Simulation summary

D019 Ti3Ga | anisotropic Eliashberg theory in PBEsol | anisotropic Eliashberg Tc: 0.0 K
Zr6AuBi (space group Pm-3) | anisotropic Eliashberg theory in PBEsol | anisotropic Eliashberg Tc: 0.4 K
LaIr2B2C (space group I4/mmm) | anisotropic Eliashberg theory in PBEsol | anisotropic Eliashberg Tc: 0.4 K
ThBeB (space group P-6m2) | anisotropic Eliashberg theory in PBEsol | anisotropic Eliashberg Tc: 6.8 K